First-principles data

GeTeSe in C2/m
functional: r2SCAN+rVV10
ω_max: 293 1/cm
first moment of the normalized phonon density of states: 131 1/cm
Debye temperature ΘD based on the mean phonon frequency ⟨ω⟩: 251 K
maximum phonon gap: 32 1/cm
ZPVE: 24.3 meV atom⁻¹
isochoric specific heat capacity (298 K): 0.256 J/(g K)

clinoenstatite (MgSiO₃) in P2₁/c
functional: r2SCAN
ω_max: 1155 1/cm
frequency of the uppermost LO branch as q → 0: 1155 1/cm
first moment of the normalized phonon density of states: 500 1/cm
Debye temperature ΘD based on the mean phonon frequency ⟨ω⟩: 959 K
maximum phonon gap: 92 1/cm
ZPVE: 93.0 meV atom⁻¹
observed: MgSiO3 (enstatite, Pbca): Debye temperature 731 K (from elastic constants, from room-temperature mean sound velocity)

tetragonal AgInSe₂
functional: r2SCAN+rVV10
ω_max: 228 1/cm
frequency of the uppermost LO branch as q → 0: 228 1/cm
first moment of the normalized phonon density of states: 123 1/cm
Debye temperature ΘD based on the mean phonon frequency ⟨ω⟩: 236 K
maximum phonon gap: 15 1/cm
ZPVE: 22.8 meV atom⁻¹
observed: Debye temperature 138 K (chalcopyrite, single crystal)

Sr₂YCu₂AlO₇ in Ima2
functional: r2SCAN
ω_max: 868 1/cm
frequency of the uppermost LO branch as q → 0: 863 1/cm
first moment of the normalized phonon density of states: 319 1/cm
Debye temperature ΘD based on the mean phonon frequency ⟨ω⟩: 612 K
maximum phonon gap: 27 1/cm
ZPVE: 59.3 meV atom⁻¹

BaBiO(BO₃) in Pnma
functional: r2SCAN
ω_max: 1373 1/cm
frequency of the uppermost LO branch as q → 0: 1373 1/cm
first moment of the normalized phonon density of states: 403 1/cm
Debye temperature ΘD based on the mean phonon frequency ⟨ω⟩: 774 K
maximum phonon gap: 292 1/cm
ZPVE: 75.0 meV atom⁻¹

ZnBeTe₂ in Cm
functional: r2SCAN+rVV10
ω_max: 482 1/cm
frequency of the uppermost LO branch as q → 0: 482 1/cm
first moment of the normalized phonon density of states: 199 1/cm
Debye temperature ΘD based on the mean phonon frequency ⟨ω⟩: 382 K
maximum phonon gap: 155 1/cm
ZPVE: 37.0 meV atom⁻¹

Sm₃Sb₅O₁₂ in I4̄3m
functional: r2SCAN
ω_max: 707 1/cm
frequency of the uppermost LO branch as q → 0: 696 1/cm
first moment of the normalized phonon density of states: 303 1/cm
Debye temperature ΘD based on the mean phonon frequency ⟨ω⟩: 581 K
maximum phonon gap: 18 1/cm
ZPVE: 56.3 meV atom⁻¹

Ba₂Mn₃Sb₂O₂ in I4/mmm
functional: r2SCAN
remark: has imaginary modes; may be too low, without LO-TO splitting
ω_max: 413 1/cm

bartelkeite (PbFeGe₃O₇(OH)₂·H₂O)
functional: r2SCAN+U
ω_max: 3524 1/cm
frequency of the uppermost LO branch as q → 0: 3524 1/cm
first moment of the normalized phonon density of states: 652 1/cm
Debye temperature ΘD based on the mean phonon frequency ⟨ω⟩: 1250 K
maximum phonon gap: 1846 1/cm
ZPVE: 121.2 meV atom⁻¹

V4Co5As5 in I-4
functional: r2SCAN
ω_max: 380 1/cm
frequency of the uppermost LO branch as q → 0: 380 1/cm
first moment of the normalized phonon density of states: 240 1/cm
Debye temperature ΘD based on the mean phonon frequency ⟨ω⟩: 460 K
maximum phonon gap: 0 1/cm
ZPVE: 44.6 meV atom⁻¹

Na2AgAs in Cmcm
functional: r2SCAN
ω_max: 255 1/cm
frequency of the uppermost LO branch as q → 0: 255 1/cm
first moment of the normalized phonon density of states: 127 1/cm
Debye temperature ΘD based on the mean phonon frequency ⟨ω⟩: 244 K
maximum phonon gap: 0 1/cm
ZPVE: 23.6 meV atom⁻¹

LaCuMgSe₃ in P2₁/m
functional: r2SCAN
ω_max: 271 1/cm
frequency of the uppermost LO branch as q → 0: 271 1/cm
first moment of the normalized phonon density of states: 138 1/cm
Debye temperature ΘD based on the mean phonon frequency ⟨ω⟩: 264 K
maximum phonon gap: 0 1/cm
ZPVE: 25.6 meV atom⁻¹